We ran r2SCAN+rVV10 on monoclinic Na3AlP2 (C2/c) and found that its calculated maximum gap around the Fermi energy is 1.947 eV and its calculated HOMO-LUMO gap is 1.947 eV.
When a (010) slab of orthorhombic TiWSi4 (Amm2) (thickness t = 6.7 Å) is calculated with DFT (PBEsol), the WF is 4.69 eV.
We ran PET-MAD-S 1.6 (machine-learned potential) on tetragonal ordered In0.75Ga0.25Te (I422) (remark: doubtful: the cell and its end members may not have kept one structure) and found that its InTe–GaTe mixing energy (I4/mcm endmembers as reference) is 28.08 meV atom⁻¹.
We ran DFT (PBE) on a (11-20) slab of w-indium nitride (thickness t = 7.2 Å) and found that its EA is 4.82 eV. Experiment gives InN (P63mc) an electron affinity of 5.8 eV (approximate value).
We ran PBE+D3(BJ) on tetragonal In3P2As (I-4m2) (remark: doubtful: the gap is so narrow that the bands may be crossed or inverted) and found that its calculated minimum vertical band gap is 0.112 eV.
We ran DFT (PBE) on a (010) slab of monoclinic ordered GaAs0.5P0.5 (Cm) (thickness t = 17.6 Å) (remark: doubtful: it includes the strain energy of another functional's geometry) and found that its surface energy γ is 0.60 J/m^2.
We ran DFT-LDA on a (100) slab of perovskite lanthanum rhodate (thickness t = 11.4 Å) and found that its surface energy γ is 1.64 J/m^2.
We ran vdW-DF on monoclinic Cd6Te3S2Se (Cm) and found that its V/N is 33.7 Å3/atom.
When phosphorus on the carbon site (site 1 of 6) in trigonal SnSi5C6 (P3m1) (1 in every 18 substituted) is calculated with DFT (PBEsol), the calculated maximum gap around the Fermi energy is 0.466 eV and the calculated HOMO-LUMO gap is 0.000 eV.
We ran DFT (PBEsol) on a neutral carbon interstitial in B1 tantalum carbide (32 atoms per supercell) and found that its near-Fermi-level density of states (DOS, window half-width ≈ 0.4 eV) is 0.293 states/eV per atom.
We ran r2SCAN meta-GGA on the (001) surface of NaSbO2 (C2/c) (6.6 Å film) and found that its surface energy γ is 0.50 J/m^2.
We ran PET-OMat-S (machine-learned potential) on a (110) slab of cubic Fe3Ni (Fm-3m) (thickness t = 4.0 Å) and found that its surface energy γ is 2.15 J/m^2.